Simulation summary

bare W(110) surface, reaction HfCpCl3 → Hf(C5H5)Cl2* + Cl* (HfCpCl3 = trichloro(cyclopentadienyl)hafnium) at a full inhibitor layer of acetic acid (bound by AcOH → C2H3O2* + ½ H2; 7.4 per nm²), less one molecule per cell,, simulation cell cross-section 1.48 nm² by r²SCAN+rVV10 (remark: its electronic state is in doubt; the inhibitors move aside, over an unknown barrier) => reacting Hf-Cl distance at the transition state 3.46 Å, reacting Cl-W distance at the transition state 2.45 Å
bare Ru(0001), reaction HfCp2Cl2 → Hf(C5H5)2Cl* + Cl* (HfCp2Cl2 = dichlorobis(cyclopentadienyl)hafnium) at a full inhibitor layer of aniline (bound by aniline → C6H6N* + ½ H2; 1.9 per nm²), less one molecule per cell,, 1.57 nm² cell by r²SCAN+rVV10 (remark: an unconfirmed saddle) => reacting Hf-Cl distance at the transition state 3.02 Å, reacting Hf-Ru distance at the transition state 2.99 Å, reacting Cl-Ru distance at the transition state 2.49 Å
bare Cu(100) surface, reaction HfCl4 → HfCl3* + Cl* at a full inhibitor layer of aniline (bound by aniline → C6H6N* + ½ H2; 3.9 per nm²), less one molecule per cell,, simulation cell cross-section 1.01 nm² by r²SCAN+rVV10 => reacting Hf-Cl distance at the transition state 3.64 Å, reacting Cl-Cu distance at the transition state 2.61 Å